Calculated properties

According to PBE, a Bi_Ge center in GeSiC₂ (space group P4̄m2) (1 in every 8 substituted) has a computed widest band gap in the vicinity of the Fermi level of 1.415 eV and a computed occupied-unoccupied gap of 0.000 eV. According to PBE, Mg₂InSn (space group Cmmm) has a volumetric mass density of 4.907 g cm⁻³, a nearest-neighbor distance averaged over all atoms of 3.197 Å, an a-axis lattice constant of 6.663 Å, a b lattice parameter of 8.708 Å, a lattice parameter c of 3.291 Å and a mean In–neighbor distance (12 nearest neighbors) of 3.235 Å. At the SevenNet-0 (machine-learned potential) level, Ti₄FeCo₅Ga₂ (space group Amm2) shows a heat of formation of -0.45 eV atom⁻¹. According to PBEsol, a (1 0 0)-oriented RuCoGeSi surface (space group P2₁) (d_slab = 13.9 Å) has a near-Fermi-level density of states (DOS, window half-width ≈ 0.2 eV) of 0.548 states/eV per atom, a spin polarization around the Fermi energy of -10.18 % and a largest atomic spin magnetic moment of 0.622 μ_B. At the PET-OMAD-S (machine-learned potential) level, Cd2SSe (space group P63mc) shows a volume per atom of 26.4 Å3/atom. According to PBEsol, SnSi2 (space group I4/mmm) has an a-axis lattice constant of 3.314 Å and a lattice parameter c of 10.24 Å. At the rSCAN level, an Asᵢ⁰ center in GaB₆As (space group C2) (32-atom cell, chemical potentials of the pure elements) (remark: doubtful: it includes the strain energy of another functional's geometry) shows a defect formation energy of 2.18 eV. At the LDA level, a (0 0 1)-oriented TiNbN₂ surface (space group I4₁/amd) (d_slab = 6.4 Å) (remark: doubtful: it includes the strain energy of another functional's geometry) shows a surface energy σ of 1.74 J/m^2. At the LDA level, a Hf_Y center in YCuZnP₂ (space group P3m1) (1 in every 6 substituted) (remark: doubtful) shows a cell spin magnetic moment of 0.276 μ_B and a largest atomic spin magnetic moment of 0.071 μ_B. At the PBEsol level, HgCdSTe (space group P3m1) shows a volume per atom of 29.4 Å3/atom. According to Vashishta (force field), a (0001)-oriented α-quartz SiO₂ surface (space group P3₂21) (d_slab = 5.5 Å) has a surface energy σ of 0.36 J/m^2. In the lab, SiO2 (quartz, P3121) shows a mean surface energy of 0.78 J/m² (powder). At the PBE+D3(BJ) level, SnMoS₄ (space group Pmmn) shows a volume per atom of 20.0 Å3/atom. According to r²SCAN, an O_F center in SrCa₃F₈ (space group Pm3̄m) (doped with 12.5% oxygen) has a cell spin magnetic moment of 1 μ_B. According to r²SCAN, Ag substituting for Pt in PtHg2 (space group P4/mmm) (1 in 8) has a near-Fermi-level density of states (DOS, window half-width ≈ 0.4 eV) of 0.306 states/eV per atom. At the PBEsol level, HfWTe₈ (space group P422) shows a heat of formation of -0.27 eV atom⁻¹. At the PBEsol level, a (0 1 0)-oriented AlTaO₄ surface (space group C2/c) (d_slab = 5.0 Å) shows a conduction band minimum below the vacuum level of 3.68 eV. According to PBEsol, B2 AlCo (space group Pm3̄m) has an a-axis lattice constant of 2.822 Å, a volumetric mass density of 6.349 g cm⁻³, a nearest-neighbor distance averaged over all atoms of 2.444 Å and a mean Al–neighbor distance (8 nearest neighbors) of 2.444 Å. In experiments on AlCo (Pm-3m), a = 2.86 Å (CsCl type) and the density is 6.04 g/cm³ (given as specific gravity). At the PET-OMat-S (machine-learned potential) level, Rb₂Pd₃Se₄ (space group Fddd) shows a heat of formation of -0.73 eV atom⁻¹. According to PBE, a (0 1 0)-oriented Sb₂SSeTe surface (space group P2₁/m) (d_slab = 4.1 Å) has a computed smallest direct gap of 1.698 eV. According to LDA, HfTiS₂Se₂ (space group P3̄m1) has a near-Fermi-level density of states (DOS, window half-width ≈ 0.4 eV) of 0.261 states/eV per atom. At the HSE06@PBE level, I substituting for Cl in a sheet of ZrNCl (1 in 8) shows a computed widest band gap in the vicinity of the Fermi level of 3.063 eV and a computed occupied-unoccupied gap of 3.063 eV. According to PBE, a (1 0 0)-oriented HInO₂ surface (space group Pmn2₁) (d_slab = 4.9 Å) (remark: doubtful: it includes the strain energy of another functional's geometry) has a surface energy σ of 1.19 J/m^2. At the PBE+D3 level, Pb₂SiGeO₆ (space group Cm) (remark: doubtful: it includes the strain energy of another functional's geometry) shows a PbGeO₃–PbSiO₃ mixing energy (Cm endmembers as reference) of 62.00 meV atom⁻¹. At the PBEsol level, fluorite-type Al₂Cu (space group Fm3̄m) shows an a-axis lattice constant of 5.729 Å, a volumetric mass density of 4.150 g cm⁻³, a nearest-neighbor distance averaged over all atoms of 2.481 Å and a minimum nearest-neighbour distance of 2.481 Å. Experiment gives Al2Cu (θ, tetragonal, I4/mcm) a density of 4.34 g/cm³.